{"compound": "Si", "space_group": "Fd-3m, cubic", "system": "O interstitial at the vacancy-type Frank partial, Burgers vector 1/3⟨111⟩, line along ⟨110⟩, fault plane (111), core structure: 5/7 ring, with every atom fourfold, one defect per 15.4 Å of line", "method": "HSE06 on r²SCAN geometries", "remark": "the same calculation in r2SCAN missed its lab check", "binding energy to the dislocation (positive if they attract, Fermi level 0.17 eV above the valence band) [eV]": 1.43, "binding energy to the dislocation (positive if they attract, Fermi level 0.92 eV above the valence band) [eV]": 1.43}
{"compound": "SiC", "space_group": "P6₃mc, hexagonal", "system": "He interstitial at the Si core of the vacancy-type Frank partial, 4H polytype, b = 1/4[0001], u = ⟨11-20⟩, stacking-fault plane (0001), lowest-energy core model found, linear defect density 1 per 12.3 Å", "method": "dielectric-dependent r²SCAN hybrid on r²SCAN geometries", "remark": "the same calculation in r2SCAN missed its lab check in Si; the clean core has a lower form, which was corrected for", "binding energy to the dislocation (positive if they attract, charge 0) [eV]": 1.41}
{"compound": "GaAs", "space_group": "F-43m, cubic", "system": "interstitial Cu at the full screw dislocation core, Burgers vector 1/2⟨110⟩, line along ⟨110⟩, core structure: glide set, reconstructed with a double period, one defect per 16.0 Å of line", "method": "DFT (r2SCAN)", "remark": "this method missed its lab check in Si; the core shifts or is rebuilt, so it depends on the defects' spacing", "binding energy to the dislocation (positive if they attract, charge +1) [eV]": 0.96}